tetragonal Cd₅OTe₄ (I4̄m2, #119) (at 0.5 GPa) was studied in r²SCAN, where its directionally averaged hole effective mass (harmonic mean) equals 0.739 m0. Within SCAN+rVV10, cubic SrMgYTaO₆ (F4̄3m, #216) is found to have a directionally averaged hole effective mass (harmonic mean) of 1.134 m0. monoclinic K₄InBrCl₄ (Cm, #8) (-1.2% biaxial strain in the (001) plane) was studied in GGA-PBEsol, where its directionally averaged hole effective mass (harmonic mean) equals 0.818 m0, its strain energy E_s equals 1.369 meV per atom and its average in-plane stress (tensile positive) equals -0.441 GPa. tetragonal ordered In₀.₂Al₀.₈P₀.₂Sb₀.₈ (I4̄, #82) (at 1 GPa) was studied in GGA-PBEsol, where its directionally averaged hole effective mass (harmonic mean) equals 0.208 m0, its shear modulus (VRH average) equals 29.53 GPa, its Young's modulus (Voigt–Reuss–Hill average) equals 76.31 GPa, its elastic constant C11 equals 94.35 GPa and its elastic constant C12 equals 41.37 GPa.